First-principles data

BeSc2SiN4 (space group I-42m), on the lattice of BeAl2SiN4 by PBEsol -> elastic stiffness c44 -58.71 GPa
CeSc2In3 (space group P4/mmm) by PET-OMat-S (machine-learned potential) -> elastic stiffness c44 56.19 GPa, ν (Hill average) 0.275, longitudinal sound velocity vl (polycrystalline) 3.900 km/s, transverse sound velocity vt of the polycrystalline aggregate 2.174 km/s, θD from elastic constants 249.7 K
TiCoPtZn (space group F-43m), cell parameters taken from TiCoNiZn by HSE06 -> elastic stiffness c44 183.5 GPa, largest local spin magnetic moment μ_spin 1.555 μ_B, ν (Hill average) 0.342, longitudinal sound velocity vl (polycrystalline) 6.110 km/s, transverse sound velocity vt of the polycrystalline aggregate 2.998 km/s, θD from elastic constants 436.7 K
U2Ta (space group P6/mmm) by PET-MAD-S 1.6 (machine-learned potential) -> elastic stiffness c44 27.40 GPa, ν (Hill average) 0.381, longitudinal sound velocity vl (polycrystalline) 2.816 km/s, transverse sound velocity vt of the polycrystalline aggregate 1.235 km/s, θD from elastic constants 155.2 K
ordered Mg0.5Cd0.5MnTe2 (space group R3m) by MACE-MPA-0 (machine-learned potential) (remark: not the ground state) -> elastic stiffness c44 10.25 GPa, ν (Hill average) 0.350, longitudinal sound velocity vl (polycrystalline) 3.492 km/s, transverse sound velocity vt of the polycrystalline aggregate 1.679 km/s, θD from elastic constants 172.9 K
W2CoNi2Si4 (space group P3m1) by PET-OMat-S (machine-learned potential) -> elastic stiffness c44 87.27 GPa, ν (Hill average) 0.366, longitudinal sound velocity vl (polycrystalline) 5.356 km/s, transverse sound velocity vt of the polycrystalline aggregate 2.460 km/s, θD from elastic constants 341.1 K
VZrS4 (space group I-4) by PET-OMat-S (machine-learned potential) -> elastic stiffness c44 6.55 GPa, ν (Hill average) 0.223, longitudinal sound velocity vl (polycrystalline) 2.414 km/s, transverse sound velocity vt of the polycrystalline aggregate 1.441 km/s, θD from elastic constants 155.3 K
CsLiZrF6 (space group P312) by PET-MAD-S 1.6 (machine-learned potential) -> elastic stiffness c44 12.39 GPa, ν (Hill average) 0.322, longitudinal sound velocity vl (polycrystalline) 3.472 km/s, transverse sound velocity vt of the polycrystalline aggregate 1.780 km/s, θD from elastic constants 224.5 K
FrKNaBi (space group P-3m1), cell parameters taken from FrKNaSb by PET-MAD-S 1.6 (machine-learned potential) -> elastic stiffness c44 7.66 GPa, ν (Hill average) 0.196, longitudinal sound velocity vl (polycrystalline) 2.260 km/s, transverse sound velocity vt of the polycrystalline aggregate 1.389 km/s, θD from elastic constants 129.4 K
Y4Pd2ZnGa (space group R-3m) by PET-OMat-S (machine-learned potential) -> elastic stiffness c44 19.67 GPa, ν (Hill average) 0.363, longitudinal sound velocity vl (polycrystalline) 3.950 km/s, transverse sound velocity vt of the polycrystalline aggregate 1.831 km/s, θD from elastic constants 217.8 K
In5N2P2Sb (space group I-4m2) by PET-OMat-S (machine-learned potential) -> elastic stiffness c44 31.56 GPa, ν (Hill average) 0.334, hardness (Vickers, empirical estimate) 3.768 GPa, longitudinal sound velocity vl (polycrystalline) 4.244 km/s, transverse sound velocity vt of the polycrystalline aggregate 2.118 km/s, θD from elastic constants 247.1 K
MgPtAu6 (space group I4/mmm) by EAM (force field) -> elastic stiffness c44 47.74 GPa, ν (Hill average) 0.418, longitudinal sound velocity vl (polycrystalline) 3.277 km/s, transverse sound velocity vt of the polycrystalline aggregate 1.232 km/s, θD from elastic constants 161.8 K